compound & functional & nearest-neighbour distance to O at the saddle point for the most facile hop [angstrom] & Δz from the clean surface's topmost atom, at the saddle point of the hop with the lowest activation energy [angstrom] & q_Bader(TS), lowest-barrier hop [e] & absolute Hirshfeld spin moment of the adatom at the saddle point of the easiest hop [μB] \\
\hline
Ge/α-quartz SiO2(0001) (single adatom, bare siloxane-terminated surface) & r2SCAN+rVV10 & 3.08 & 2.76 & 0.03 & 1.87 \\